Computed values

FeSe in Fm-3m | HSEsol (remark: not the ground state) | net spin moment: 2.00 μB/atom
MnPd intermetallic in R$\bar{3}$m | AM05 (remark: not the ground state) | net spin moment: 2.14 μB/atom
HfZrVN3 in Imm2, -1% biaxial strain in the (001) plane | PBEsol | net spin moment: 0.17 μB/atom
GdN (gadolinium nitride) in Fm$\bar{3}$m, under 12 GPa pressure | WC | net spin moment: 3.49 μB/atom [measured: GdN (Fm-3m) at ambient pressure: saturation moment per atom 3.5 μB]
MnPtAgGe in F-43m, on the lattice of MnCoAgGe | PBE | net spin moment: 1.00 μB/atom
Fe4Co3Mn in P4/mmm | PBE | net spin moment: 2.07 μB/atom
Mn$_{2}$O$_{3}$ (manganese oxide) in R$\bar{3}$c, ferromagnetic | HSE03 (remark: doubtful: a missing or small moment may come from starting with too little spin, or none) | net spin moment: 0.80 μB/atom
LuTbFe$_{4}$ intermetallic in F$\bar{4}$3m | PBEsol | net spin moment: 0.06 μB/atom
CaMn$_{2}$PAs in P3m1, under 4 GPa pressure | r²SCAN+rVV10 | net spin moment: 0.00 μB/atom
Ce$_{3}$Tl intermetallic in Pm$\bar{3}$m, +3% biaxial (001) strain at constant perpendicular cell length | r²SCAN | net spin moment: 1.25 μB/atom
CoZnO3 in R-3, +1% uniaxial strain along [0001] | B3LYP | net spin moment: 0.20 μB/atom
La$_{2}$Mn$_{2}$SiO$_{7}$ in P2$_{1}$2$_{1}$2 | r²SCAN | net spin moment: 0.00 μB/atom
Pb$_{2}$FeNbO$_{6}$ (lead iron niobium oxide) in P4/mmm, +1.6% [001] uniaxial strain | PBEsol | net spin moment: 0.37 μB/atom
NiO in F-43m | PBE | net spin moment: 1.00 μB/atom
Fe$_{2}$Co$_{4}$InSi (iron cobalt indium silicide) in R$\bar{3}$m | LDA | net spin moment: 1.33 μB/atom
Pt$_{5}$Co$_{4}$Pd intermetallic in P4/m, with the lattice vectors of Fe$_{5}$Co$_{4}$Pd | PBEsol | net spin moment: 0.53 μB/atom